Calculations on Ta incorporated on the Hf sublattice neighboring Sc incorporated on the Hf sublattice in orthorhombic hafnium dioxide (HfO2) (No. 29) (charge -1, spin 1/2, about C1 symmetry, nucleus: O with 1 Ta at 2.13 Å and 3 Hf at 2.13 to 2.24 Å, 2.13 Å from the atom with the most spin) with r2SCAN on HSE06 geometries (remark: the electron may be partly the host's own) yield an e²qQ/h for ¹⁷O of 0.93 MHz and an atomic spin population (Voronoi partitioning) of 0.039 electrons.